Simulation summary

Within PBEsol, CoSi2 (space group Fm-3m) (fluorite structure, uniaxial compression along [100], other stress components relaxed) (remark: past the first instability in r2SCAN) is found to have a true compressive stress at 14% compression of 42.9 GPa, a true compressive stress at 16% compression of 55.1 GPa, a true compressive stress at 18% compression of 69.4 GPa, a true compressive stress at 20% compression of 86.5 GPa, a true compressive stress at 22% compression of 106.0 GPa and a true compressive stress at 24% compression of 127.9 GPa.
TiN (space group Fm-3m) (under uniaxial compression along [110], all other stress components relaxed) was studied in PBEsol, where its true compressive stress at 12% compression equals 72.2 GPa, its true compressive stress at 14% compression equals 86.9 GPa, its true compressive stress at 16% compression equals 100.6 GPa and its true compressive stress at 18% compression equals 111.3 GPa.
Within r²SCAN, Rh (space group Fm-3m) (under uniaxial compression along [111], all other stress components relaxed) (remark: run without spin, though a magnetic state lies lower at the highest stress) is found to have a true compressive stress at 0.8% compression of 3.95 GPa, a true compressive stress at 2% compression of 10.2 GPa, a true compressive stress at 4% compression of 21.8 GPa, a true compressive stress at 6% compression of 34.2 GPa, a true compressive stress at 8% compression of 46.8 GPa and a true compressive stress at 10% compression of 58.6 GPa.
MoSi2 (space group I4/mmm) (C11b structure, uniaxial compression along [110], all other stress components relaxed) was studied in PBEsol (remark: past the first instability in r2SCAN), where its true compressive stress at 16% compression equals 89.0 GPa, its true compressive stress at 17.2% compression equals 90.1 GPa, its true compressive stress at 17.6% compression equals 90.0 GPa, its true compressive stress at 18% compression equals 89.4 GPa, its true compressive stress at 18.5% compression equals 88.0 GPa and its true compressive stress at 19% compression equals 86.1 GPa.
Within RPBE, Ru (space group P63/mmc) (under uniaxial compression along [2-1-10], all other stress components relaxed) is found to have a true compressive stress at 0.8% compression of 3.81 GPa, a true compressive stress at 2% compression of 10.1 GPa, a true compressive stress at 4% compression of 22.2 GPa, a true compressive stress at 6% compression of 36.3 GPa, a true compressive stress at 8% compression of 52.3 GPa and a true compressive stress at 10% compression of 70.1 GPa.